* yttrium platinum arsenide (YPtAs) in P6₃/mmc, No. 194, Hf replacing Y (site 1 of 2), 1 of 12 replaced: MACE-MPA-0 (machine-learned potential) substitution energy E_sub 1.60 eV
* FeSi-type RuSi in P2₁3, No. 198, Lu replacing Ru, 1 of 16 replaced: r2SCAN+D3(BJ)-ATM+SOC substitution energy E_sub 1.13 eV
* rocksaline MoMgN₂, Sn replacing Mg, 1 of 8 replaced: DFT (LDA) (remark: doubtful: it includes the strain energy of another functional's geometry) substitution energy E_sub 5.88 eV
* Mg₈Ga intermetallic in I4/mmm, No. 139, Sn replacing Ga, 1 of 8 replaced: MACE-MPA-0 (machine-learned potential) substitution energy E_sub -0.13 eV
* SnTi₄C₂P in P6̄m2, No. 187, W replacing Ti (site 2 of 2), 1 of 16 replaced: hybrid DFT (HSE06) substitution energy E_sub 1.65 eV
* GaMo₂C MAX phase in P6₃/mmc, No. 194, vanadium replacing Mo, 1 of 16 replaced: DFT (r2SCAN) substitution energy E_sub -0.99 eV
* hafnium selenide (HfSe₃) in P2₁/m, No. 11, Pt replacing Se (site 1 of 3), 1 of 24 replaced: HSE06+D3(BJ) substitution energy E_sub 1.25 eV
* La6In2CO in Fm-3m, Zn substituting for In, 1 in 8: SCAN+rVV10 (remark: doubtful: it includes the strain energy of another functional's geometry) substitution energy E_sub 1.60 eV
* wurtzite CuH, Pb replacing Cu, 1 of 18 replaced: BLYP (remark: doubtful: it includes the strain energy of another functional's geometry) substitution energy E_sub 2.56 eV
* Zr₂Ti₃Ir intermetallic in R3̄m, No. 166, W replacing Ti, 1 of 12 replaced: PET-OMat-S (machine-learned potential) substitution energy E_sub 0.24 eV
* hafnium zirconium titanium nitride (HfZr₅TiN₇) in Cm, No. 8, O replacing N (site 6 of 7), 1 of 21 replaced: MACE-MPA-0 (machine-learned potential) substitution energy E_sub -1.55 eV
* Ge₅Si₃C₆ in Cm, No. 8, Sb replacing Ge (site 4 of 5), 1 of 15 replaced: SevenNet-l3i5 (machine-learned potential) substitution energy E_sub 0.58 eV
* strontium zirconium tantalum oxide (Sr₂ZrTaO₆) in P1̄, No. 2, In replacing Ta, 1 of 4 replaced: DFT (PBEsol) substitution energy E_sub 2.12 eV
* V₆FeIr intermetallic in Pm3̄, No. 200, Mn replacing Fe, 1 of 4 replaced: PET-OMat-S (machine-learned potential) substitution energy E_sub 0.02 eV
* strontium calcium antimonide (SrCa₈Sb₆) in R3̄, No. 148, Sn replacing Sb, 1 of 12 replaced: AM05 (remark: doubtful: it includes the strain energy of another functional's geometry) substitution energy E_sub 1.59 eV
* kesterite ZnCu₂GeS₄ in I4̄, No. 82, Sc replacing Zn, 1 of 5 replaced: r2SCAN+D3(BJ)-ATM substitution energy E_sub -1.28 eV
* B3As2Sb in I-4m2, Si substituting for As, 1 in 10: MACE-MPA-0 (machine-learned potential) substitution energy E_sub 0.53 eV
* BeCdSe2 in Pna21, Sb substituting for Se (site 1 of 2), 1 in 16: r2SCAN+D3(BJ)-ATM (remark: doubtful: it includes the strain energy of another functional's geometry) substitution energy E_sub 2.96 eV
* Ir₄PtAl₅ intermetallic in P4/mmm, No. 123, Si replacing Al (next to 8 Ir), 1 of 20 replaced: PET-OMAD-S (machine-learned potential) substitution energy E_sub 0.89 eV
* NiCu₆Al intermetallic in P4/mmm, No. 123, Ag replacing Cu (next to 2 Al, 8 Cu and 2 Ni), 1 of 24 replaced: MACE-MPA-0 (machine-learned potential) substitution energy E_sub 0.58 eV
* hafnium zinc nitride (Hf₃Zn₃N) in Fd3̄m, No. 227, B replacing N, 1 of 4 replaced: DFT (r2SCAN) substitution energy E_sub 2.75 eV
* Al₂In₃N₃P₂ in Cm, No. 8, Pb replacing In (site 2 of 3), 1 of 9 replaced: PET-OMat-S (machine-learned potential) substitution energy E_sub 1.54 eV
* kyanite (Al₂SiO₅), Ru replacing Al (site 1 of 4), 1 of 8 replaced: DFT (PBEsol) substitution energy E_sub 6.97 eV
* HfPdAgAl intermetallic in F4̄3m, No. 216, Sn replacing Al, 1 of 8 replaced: r2SCAN+SOC (remark: doubtful: it includes the strain energy of another functional's geometry) substitution energy E_sub 0.44 eV
* Nb₃Ta₂CN₄ in P6̄m2, No. 187, vanadium replacing Nb (site 2 of 2), 1 of 12 replaced: DFT (PBEsol) substitution energy E_sub 0.42 eV
* C11b Cr2Al in I4/mmm, Au substituting for Cr, 1 in 18: hybrid DFT (HSE06) substitution energy E_sub -0.26 eV
* B₅P₂AsSb₂ in R3m, No. 160, Sn replacing Sb (site 2 of 2), 1 of 6 replaced: hybrid DFT (HSE06) (remark: doubtful: it includes the strain energy of another functional's geometry) substitution energy E_sub 0.87 eV
* Ca₂NiSn₂ intermetallic in C2/m, No. 12, Al replacing Sn (9-fold site), 1 of 12 replaced: hybrid DFT (HSE06) (remark: doubtful: it includes the strain energy of another functional's geometry) substitution energy E_sub 0.94 eV
* AlB2-type CrB2 in P6/mmm, Ti substituting for Cr, 1 in 8: DFT (PBEsol) (remark: doubtful) substitution energy E_sub -2.25 eV
* damiaoite (In₂Pt), Mo replacing Pt, 1 of 8 replaced: DFT (r2SCAN) (remark: doubtful) substitution energy E_sub 3.63 eV
* BaGe₇P₁₂ in R3̄, No. 148, As replacing P (site 1 of 2), 1 of 24 replaced: MACE-MPA-0+D3(BJ) (machine-learned potential) substitution energy E_sub 0.09 eV
* Cu2HgSiS2Se2 in Fmm2, Ge substituting for Si, 1 in 4: DFT (r2SCAN) substitution energy E_sub 0.71 eV